Computed values

* a-InGaO (In:Ga = 1:2), Ga atom (neighbours O at 1.81, 1.81 and 1.83 Å; nearest metal Ga at 2.76 Å; 2.3 Å from the defect) at an O vacancy (charge +1; the missing O was bonded to 4 Ga; nearest metals Ga at 1.9 Å, Ga at 2.3 Å, Ga at 2.3 Å, Ga at 2.4 Å and Ga at 3.2 Å): LAK on r2SCAN geometries (remark: not checked against measurements; a learned potential made the glass; the isotropic part lacks core polarization; this form is never the stable one in HSE06) A_iso(⁶⁹Ga) 61.0 MHz, ⁶⁹Ga principal hyperfine coupling (smallest in magnitude) 23.0 MHz, principal ⁶⁹Ga hyperfine coupling constant of intermediate magnitude 25.0 MHz, gallium-69 principal hyperfine parameter A of largest magnitude 134 MHz
* amorphous Ga-Zn oxide (Ga:Zn = 1:5), Ga atom (neighbours O at 1.85, 1.86 and 1.87 Å; nearest metal Zn at 3.05 Å; 1.67 Å from the defect) with the most spin in its sphere at an O vacancy (charge +1; the missing O was bonded to 1 Ga and 2 Zn; nearest metals Ga at 1.7 Å, Zn at 1.9 Å, Zn at 2.0 Å, Ga at 3.1 Å and Zn at 3.2 Å): HSE06 on r2SCAN geometries (remark: not checked against measurements; a learned potential made the glass; this method's Ga and In couplings were 30 to 70% too small in two measured radicals; the isotropic part lacks core polarization; this form is never the stable one in HSE06) A_iso(⁶⁹Ga) 1418 MHz, ⁶⁹Ga principal hyperfine coupling (smallest in magnitude) 1353 MHz, principal ⁶⁹Ga hyperfine coupling constant of intermediate magnitude 1354 MHz, gallium-69 principal hyperfine parameter A of largest magnitude 1547 MHz
* Ga2O3 with an amorphous structure, Ga atom (neighbours O at 1.82, 1.85, 1.86 and 1.91 Å; nearest metal Ga at 3.01 Å; 4.0 Å from the defect) at an O vacancy holding one H (charge 0; as H on metal; the missing O was bonded to 3 Ga; nearest metals Ga at 1.8 Å, Ga at 2.0 Å, Ga at 2.6 Å, Ga at 2.7 Å and Ga at 3.0 Å): HSE06 on r2SCAN geometries (remark: not checked against measurements; a learned potential made the glass; it may ionize in a larger cell; this method's Ga and In couplings were 30 to 70% too small in two measured radicals; the isotropic part lacks core polarization; this form is never the stable one in HSE06) A_iso(⁶⁹Ga) 125 MHz, ⁶⁹Ga principal hyperfine coupling (smallest in magnitude) 122 MHz, principal ⁶⁹Ga hyperfine coupling constant of intermediate magnitude 123 MHz, gallium-69 principal hyperfine parameter A of largest magnitude 128 MHz
* a-GaZnO (Ga:Zn = 2:1), Ga atom (neighbours O at 1.85, 1.93, 1.93, 1.98 and 2.10 Å; nearest metal Ga at 2.83 Å; 5.07 Å from the defect) at an O vacancy holding one H (charge 0; as H on metal; the missing O was bonded to 2 Ga and 1 Zn; nearest metals Ga at 1.8 Å, Ga at 2.1 Å, Zn at 2.4 Å, Ga at 3.6 Å and Ga at 3.6 Å): r2SCAN (remark: not checked against measurements; a learned potential made the glass; it may ionize in a larger cell; this method's Ga and In couplings were 30 to 70% too small in two measured radicals; the isotropic part lacks core polarization; this form is never the stable one in HSE06) A_iso(⁶⁹Ga) 140 MHz, ⁶⁹Ga principal hyperfine coupling (smallest in magnitude) 138 MHz, principal ⁶⁹Ga hyperfine coupling constant of intermediate magnitude 138 MHz, gallium-69 principal hyperfine parameter A of largest magnitude 144 MHz
* amorphous In-Ga oxide (In:Ga = 1:1), Ga atom (neighbours O at 1.84, 1.86, 1.91 and 1.93 Å; nearest metal Ga at 3.23 Å; 4.41 Å from the defect) at an O vacancy (charge +1; the missing O was bonded to 3 In and 1 Ga; nearest metals Ga at 1.8 Å, In at 2.3 Å, In at 2.6 Å, In at 2.7 Å and Ga at 3.6 Å): LAK on r2SCAN geometries (remark: not checked against measurements; a learned potential made the glass; the isotropic part lacks core polarization; this form is never the stable one in HSE06) A_iso(⁶⁹Ga) 90.0 MHz, ⁶⁹Ga principal hyperfine coupling (smallest in magnitude) 86.0 MHz, principal ⁶⁹Ga hyperfine coupling constant of intermediate magnitude 86.0 MHz, gallium-69 principal hyperfine parameter A of largest magnitude 98.0 MHz
* a-InGaO (In:Ga = 1:5), Ga atom (neighbours O at 1.82, 1.84, 1.85 and 1.85 Å; nearest metal Ga at 3.01 Å; 4.63 Å from the defect) at an O vacancy (charge +1; the missing O was bonded to 1 In and 2 Ga; nearest metals Ga at 1.9 Å, In at 2.2 Å, Ga at 2.4 Å, Ga at 3.4 Å and Ga at 3.7 Å): LAK on r2SCAN geometries (remark: not checked against measurements; a learned potential made the glass; the isotropic part lacks core polarization; this form is never the stable one in HSE06) A_iso(⁶⁹Ga) 53.5 MHz, ⁶⁹Ga principal hyperfine coupling (smallest in magnitude) 51.6 MHz, principal ⁶⁹Ga hyperfine coupling constant of intermediate magnitude 51.8 MHz, gallium-69 principal hyperfine parameter A of largest magnitude 57.2 MHz
* In-Ga-Zn oxide (amorphous, 3:2:1 metal atomic ratio), Ga atom (neighbours O at 1.83 and 1.83 Å; H at 1.76 Å; nearest metal Zn at 2.81 Å; 1.76 Å from the defect) with the most spin in its sphere at an O vacancy holding one H (charge 0; as H on metal; the missing O was bonded to 2 In and 1 Ga; nearest metals Ga at 1.9 Å, In at 2.0 Å, In at 2.3 Å, Ga at 3.3 Å and Zn at 3.4 Å): r2SCAN (remark: not checked against measurements; a learned potential made the glass; it may ionize in a larger cell; this method's Ga and In couplings were 30 to 70% too small in two measured radicals; the isotropic part lacks core polarization; this form is never the stable one in HSE06) A_iso(⁶⁹Ga) 3009 MHz, ⁶⁹Ga principal hyperfine coupling (smallest in magnitude) 2933 MHz, principal ⁶⁹Ga hyperfine coupling constant of intermediate magnitude 2940 MHz, gallium-69 principal hyperfine parameter A of largest magnitude 3155 MHz
* InGaZnO4 (amorphous, low density, 4.75 g/cm³), Ga atom (neighbours O at 1.84, 1.84, 1.84 and 1.88 Å; nearest metal In at 2.94 Å; 4.23 Å from the defect) at an O vacancy holding one H (charge 0; as H on metal; the missing O was bonded to 2 In and 1 Ga; nearest metals Ga at 1.8 Å, In at 2.2 Å, In at 2.4 Å, Ga at 3.3 Å and Zn at 3.3 Å): LAK on r2SCAN geometries (remark: not checked against measurements; a learned potential made the glass; it may ionize in a larger cell; the isotropic part lacks core polarization; this form is never the stable one in HSE06) A_iso(⁶⁹Ga) 220 MHz, ⁶⁹Ga principal hyperfine coupling (smallest in magnitude) 214 MHz, principal ⁶⁹Ga hyperfine coupling constant of intermediate magnitude 215 MHz, gallium-69 principal hyperfine parameter A of largest magnitude 232 MHz
* amorphous In-Ga-Zn oxide (In:Ga:Zn = 1:2:1), Ga atom (neighbours O at 1.83, 1.85 and 1.89 Å; H at 1.60 Å; nearest metal Ga at 3.17 Å; 1.6 Å from the defect) at an O vacancy holding one H (charge 0; as H on metal; the missing O was bonded to 1 In, 2 Ga and 1 Zn; nearest metals Ga at 1.7 Å, In at 1.8 Å, Ga at 2.1 Å, Zn at 2.6 Å and Zn at 3.6 Å): HSE06 on r2SCAN geometries (remark: not checked against measurements; a learned potential made the glass; this method's Ga and In couplings were 30 to 70% too small in two measured radicals; the isotropic part lacks core polarization; this form is never the stable one in HSE06) A_iso(⁶⁹Ga) 489 MHz, ⁶⁹Ga principal hyperfine coupling (smallest in magnitude) 463 MHz, principal ⁶⁹Ga hyperfine coupling constant of intermediate magnitude 463 MHz, gallium-69 principal hyperfine parameter A of largest magnitude 541 MHz
* a-GaZnO (Ga:Zn = 1:1), Ga atom (neighbours O at 1.80, 1.83, 1.91 and 1.96 Å; nearest metal Zn at 2.83 Å; 3.11 Å from the defect) at an O vacancy (charge +1; the missing O was bonded to 1 Ga and 3 Zn; nearest metals Zn at 1.6 Å, Zn at 1.7 Å, Zn at 2.4 Å, Ga at 3.1 Å and Ga at 3.3 Å): LAK on r2SCAN geometries (remark: not checked against measurements; a learned potential made the glass; the isotropic part lacks core polarization; this form is never the stable one in HSE06) A_iso(⁶⁹Ga) 36.5 MHz, ⁶⁹Ga principal hyperfine coupling (smallest in magnitude) 35.7 MHz, principal ⁶⁹Ga hyperfine coupling constant of intermediate magnitude 35.9 MHz, gallium-69 principal hyperfine parameter A of largest magnitude 37.8 MHz
* a-GaZnO (Ga:Zn = 5:1), Ga atom (neighbours O at 1.88, 1.89, 1.89 and 1.89 Å; nearest metal Ga at 2.99 Å; 1.97 Å from the defect) at an O vacancy (charge +1; the missing O was bonded to 3 Ga; nearest metals Ga at 1.8 Å, Ga at 2.0 Å, Ga at 2.3 Å, Ga at 3.2 Å and Ga at 3.7 Å): r2SCAN (remark: not checked against measurements; a learned potential made the glass; this method's Ga and In couplings were 30 to 70% too small in two measured radicals; the isotropic part lacks core polarization; this form is never the stable one in HSE06) A_iso(⁶⁹Ga) 266 MHz, ⁶⁹Ga principal hyperfine coupling (smallest in magnitude) 254 MHz, principal ⁶⁹Ga hyperfine coupling constant of intermediate magnitude 255 MHz, gallium-69 principal hyperfine parameter A of largest magnitude 290 MHz
* In-Ga-Zn oxide (amorphous, 1:3:6 metal atomic ratio), Ga atom (neighbours O at 1.85, 1.86 and 1.86 Å; nearest metal Zn at 2.72 Å; 1.78 Å from the defect) with the most spin in its sphere at an O vacancy (charge +1; the missing O was bonded to 1 Ga and 2 Zn; nearest metals Zn at 1.6 Å, Ga at 1.8 Å, Zn at 2.4 Å, Zn at 2.6 Å and Ga at 2.8 Å): HSE06 on r2SCAN geometries (remark: not checked against measurements; a learned potential made the glass; this method's Ga and In couplings were 30 to 70% too small in two measured radicals; the isotropic part lacks core polarization; this form is never the stable one in HSE06) A_iso(⁶⁹Ga) 1759 MHz, ⁶⁹Ga principal hyperfine coupling (smallest in magnitude) 1683 MHz, principal ⁶⁹Ga hyperfine coupling constant of intermediate magnitude 1684 MHz, gallium-69 principal hyperfine parameter A of largest magnitude 1909 MHz
* amorphous In-Ga-Zn oxide (In:Ga:Zn = 1:4:1), Ga atom (neighbours O at 1.86, 1.91, 1.92, 1.94 and 1.98 Å; nearest metal Zn at 2.74 Å; 4.76 Å from the defect) at an O vacancy holding one H (charge 0; as H on metal; the missing O was bonded to 1 In and 3 Ga; nearest metals Ga at 1.8 Å, Ga at 2.0 Å, Ga at 2.4 Å, In at 2.5 Å and Ga at 3.3 Å): r2SCAN (remark: not checked against measurements; a learned potential made the glass; this method's Ga and In couplings were 30 to 70% too small in two measured radicals; the isotropic part lacks core polarization; this form is never the stable one in HSE06) A_iso(⁶⁹Ga) 48.9 MHz, ⁶⁹Ga principal hyperfine coupling (smallest in magnitude) 45.9 MHz, principal ⁶⁹Ga hyperfine coupling constant of intermediate magnitude 46.5 MHz, gallium-69 principal hyperfine parameter A of largest magnitude 54.4 MHz
* In-Ga-Zn oxide (amorphous, 2:3:1 metal atomic ratio), Ga atom (neighbours O at 1.82, 1.84 and 1.84 Å; nearest metal Ga at 3.16 Å; 1.8 Å from the defect) with the most spin in its sphere at an O vacancy (charge +1; the missing O was bonded to 1 In and 2 Ga; nearest metals Ga at 1.8 Å, In at 2.1 Å, Ga at 2.6 Å, Ga at 3.4 Å and Ga at 3.7 Å): HSE06 on r2SCAN geometries (remark: not checked against measurements; a learned potential made the glass; this method's Ga and In couplings were 30 to 70% too small in two measured radicals; the isotropic part lacks core polarization; this form is never the stable one in HSE06) A_iso(⁶⁹Ga) 923 MHz, ⁶⁹Ga principal hyperfine coupling (smallest in magnitude) 875 MHz, principal ⁶⁹Ga hyperfine coupling constant of intermediate magnitude 877 MHz, gallium-69 principal hyperfine parameter A of largest magnitude 1019 MHz
* In-Ga-Zn oxide (amorphous, 5:1:3 metal atomic ratio), Ga atom (neighbours O at 1.82, 1.86 and 1.87 Å; nearest metal Zn at 2.63 Å; 1.84 Å from the defect) with the most spin in its sphere at an O vacancy (charge +1; the missing O was bonded to 2 In, 1 Ga and 1 Zn; nearest metals Ga at 1.8 Å, Zn at 2.0 Å, In at 2.5 Å, In at 3.0 Å and Ga at 3.5 Å): LAK on r2SCAN geometries (remark: not checked against measurements; a learned potential made the glass; the isotropic part lacks core polarization; this form is never the stable one in HSE06) A_iso(⁶⁹Ga) 1380 MHz, ⁶⁹Ga principal hyperfine coupling (smallest in magnitude) 1302 MHz, principal ⁶⁹Ga hyperfine coupling constant of intermediate magnitude 1303 MHz, gallium-69 principal hyperfine parameter A of largest magnitude 1534 MHz
* In-Ga-Zn oxide (amorphous, 2:2:1 metal atomic ratio), Ga atom (neighbours O at 1.80, 1.91, 2.02, 2.03 and 2.04 Å; nearest metal Ga at 2.82 Å; 3.0 Å from the defect) at interstitial H (charge 0; as H on metal; nearest metals Zn at 2.0 Å, Zn at 2.1 Å, Ga at 2.8 Å, Zn at 2.9 Å and Ga at 3.0 Å): r2SCAN (remark: a learned potential made the glass; this method's Ga and In couplings were 30 to 70% too small in two measured radicals; the isotropic part lacks core polarization; this form is never the stable one in HSE06) A_iso(⁶⁹Ga) -24.3 MHz, ⁶⁹Ga principal hyperfine coupling (smallest in magnitude) -23.0 MHz, principal ⁶⁹Ga hyperfine coupling constant of intermediate magnitude -24.7 MHz, gallium-69 principal hyperfine parameter A of largest magnitude -25.3 MHz
* In-Ga-Zn oxide (amorphous, 2:1:2 metal atomic ratio), Ga atom (neighbours O at 1.83, 1.87, 1.90 and 2.07 Å; nearest metal Zn at 2.88 Å; 1.73 Å from the defect) at an O vacancy (charge +1; the missing O was bonded to 1 In, 1 Ga and 1 Zn; nearest metals Ga at 1.7 Å, Zn at 1.9 Å, In at 2.1 Å, Zn at 3.3 Å and In at 3.4 Å): r2SCAN (remark: not checked against measurements; a learned potential made the glass; this method's Ga and In couplings were 30 to 70% too small in two measured radicals; the isotropic part lacks core polarization; this form is never the stable one in HSE06) A_iso(⁶⁹Ga) 610 MHz, ⁶⁹Ga principal hyperfine coupling (smallest in magnitude) 580 MHz, principal ⁶⁹Ga hyperfine coupling constant of intermediate magnitude 582 MHz, gallium-69 principal hyperfine parameter A of largest magnitude 667 MHz
* a-InGaO (In:Ga = 2:1), metal with the most spin at an O vacancy (charge +1): HSE06 on r2SCAN geometries (remark: not checked against measurements; a learned potential made the glass; this method's Ga and In couplings were 30 to 70% too small in two measured radicals; the isotropic part lacks core polarization; such forms are almost never the stable ones; most sites may ionize in a larger cell) isotropic ⁶⁹Ga hyperfine coupling (mean over 6 sites where that is Ga) 1759 MHz, isotropic ⁶⁹Ga hyperfine coupling (lowest of 6 sites where that is Ga) 1134 MHz, isotropic ⁶⁹Ga hyperfine coupling (highest of 6 sites where that is Ga) 2607 MHz, scatter (1σ) of the isotropic ⁶⁹Ga hyperfine coupling (over 6 sites where that is Ga) 584 MHz
* amorphous In-Ga-Zn oxide (In:Ga:Zn = 4:2:3), metal with the most spin at an O vacancy (charge +1): LAK on r2SCAN geometries (remark: not checked against measurements; a learned potential made the glass; the isotropic part lacks core polarization; such forms are almost never the stable ones; some sites may ionize in a larger cell) isotropic ⁶⁹Ga hyperfine coupling (mean over 8 sites where that is Ga) 1807 MHz, isotropic ⁶⁹Ga hyperfine coupling (lowest of 8 sites where that is Ga) 567 MHz, isotropic ⁶⁹Ga hyperfine coupling (highest of 8 sites where that is Ga) 2942 MHz, scatter (1σ) of the isotropic ⁶⁹Ga hyperfine coupling (over 8 sites where that is Ga) 799 MHz